formula & symmetry & theory & result \\
\hline
rhombohedral Sr-Ca-Ir-Rh compound SrCa3Ir2Rh6 & R3m & r²SCAN & crystal density 9.265 g cm⁻³; avg. NN distance r_NN 2.786 Å; a-axis length 5.397 Å; length of lattice vector c 25.78 Å; Ca–neighbour distance averaged over the 16 closest atoms 3.165 Å; Sr–neighbour distance averaged over the 16 closest atoms 3.199 Å \\
triclinic cadmium magnesium zinc oxide (Cd2MgZnO4) & P1 & r²SCAN & crystal density 5.641 g cm⁻³; avg. NN distance r_NN 2.025 Å; a-axis length 5.863 Å; length of lattice vector b 6.725 Å; length of lattice vector c 6.855 Å; Zn–neighbour distance averaged over the 4 closest atoms 1.988 Å \\
tetragonal lanthanum rhodium gallium germanide (LaRhGa4Ge2) & P4/mmm & r²SCAN & crystal density 7.279 g cm⁻³; avg. NN distance r_NN 2.611 Å; a-axis length 4.384 Å; length of lattice vector c 7.903 Å; Ge–neighbour distance averaged over the 5 closest atoms 2.581 Å \\
InCu2Ga & P4/mmm & r²SCAN & crystal density 8.475 g cm⁻³; avg. NN distance r_NN 2.757 Å; In–neighbour distance averaged over the 12 closest atoms 2.787 Å; Cu–neighbour distance averaged over the 12 closest atoms 2.787 Å \\
monoclinic In10N2As3PSb4 & Pm & GGA-PBEsol & crystal density 5.775 g cm⁻³; avg. NN distance r_NN 2.530 Å; a-axis length 7.353 Å; length of lattice vector b 4.248 Å; length of lattice vector c 17.83 Å; lattice parameter β (conventional cell) 97.86 ° \\
monoclinic Fe-Co-Pd-Pt compound Fe2Co3PdPt & Cm & GGA-PBEsol & crystal density 11.57 g cm⁻³; avg. NN distance r_NN 2.502 Å; a-axis length 8.128 Å; length of lattice vector b 3.648 Å; length of lattice vector c 5.777 Å; lattice parameter β (conventional cell) 98.73 ° \\
orthorhombic Ti3Ru3Ir2PtSn3 & Imm2 & r²SCAN & crystal density 12.20 g cm⁻³; avg. NN distance r_NN 2.727 Å; a-axis length 4.190 Å; length of lattice vector b 12.56 Å; length of lattice vector c 7.153 Å; Ir–neighbour distance averaged over the 12 closest atoms 2.816 Å \\
Sc2Mn2Fe3CoC2 & Fmmm & GGA-PBEsol & crystal density 6.809 g cm⁻³; avg. NN distance r_NN 2.057 Å; a-axis length 7.593 Å; length of lattice vector b 7.597 Å; length of lattice vector c 7.614 Å; Co–neighbour distance averaged over the 2 closest atoms 1.898 Å \\
monoclinic Cr2Cu2SbS6 & C2/m & r²SCAN & crystal density 3.842 g cm⁻³; avg. NN distance r_NN 2.254 Å; a-axis length 6.316 Å; length of lattice vector b 10.91 Å; length of lattice vector c 7.166 Å; lattice parameter β (conventional cell) 107.3 ° \\
orthorhombic MnNi3Te2Se2 & Cmm2 & GGA-PBEsol & crystal density 6.713 g cm⁻³; avg. NN distance r_NN 2.320 Å; a-axis length 7.637 Å; length of lattice vector b 7.698 Å; length of lattice vector c 5.421 Å; Se–neighbour distance averaged over the 4 closest atoms 2.281 Å \\
monoclinic Pd-Cu-Au compound PdCu2Au2 & C2/m & r²SCAN & crystal density 14.14 g cm⁻³; avg. NN distance r_NN 2.660 Å; a-axis length 8.485 Å; length of lattice vector b 3.947 Å; length of lattice vector c 5.921 Å; lattice parameter β (conventional cell) 132.0 ° \\
CsRbH2Br4 & I422 & HSE & crystal density 3.284 g cm⁻³; avg. NN distance r_NN 2.201 Å; a-axis length 7.715 Å; length of lattice vector c 9.174 Å; mean nearest-neighbor distance d_NN(Br) 1.699 Å \\
monoclinic In2Ga2TeS5 & Cm & r²SCAN+D3(BJ) & crystal density 4.540 g cm⁻³; avg. NN distance r_NN 2.362 Å; a-axis length 19.88 Å; length of lattice vector b 3.885 Å; length of lattice vector c 6.223 Å; lattice parameter β (conventional cell) 90.71 ° \\
tetragonal Sr-Ca-Mg-Ag compound SrCaMg4Ag8 & P4/mmm & r²SCAN & crystal density 6.212 g cm⁻³; avg. NN distance r_NN 2.845 Å; a-axis length 7.167 Å; length of lattice vector c 5.661 Å; Ca–neighbour distance averaged over the 20 closest atoms 3.529 Å; Sr–neighbour distance averaged over the 20 closest atoms 3.551 Å \\
orthorhombic Rb3KNa2Li2Te4 & Fmm2 & HSE & crystal density 3.451 g cm⁻³; avg. NN distance r_NN 3.243 Å; a-axis length 10.12 Å; length of lattice vector b 10.12 Å; length of lattice vector c 16.27 Å; K–neighbour distance averaged over the 9 closest atoms 3.716 Å \\
tetragonal Cs2GeBr4ClI & I4mm & r²SCAN & crystal density 4.149 g cm⁻³; avg. NN distance r_NN 2.789 Å; a-axis length 7.819 Å; length of lattice vector c 10.74 Å; mean nearest-neighbor distance d_NN(Cl) 2.300 Å; mean nearest-neighbor distance d_NN(Br) 2.514 Å \\